DFT results

compound & case & method & remark & segregation energy from a substitutional site in bulk Ir (negative if bound) [eV] \\
\hline
Sc impurity at the Σ5 (210)[001] symmetric tilt grain boundary in face-centered cubic Ir & X_Ir substitutional at the GB, distance to GB plane 1.9 Å, one X atom per 0.83 nm² & r²SCAN & this method missed its lab check & -0.51 \\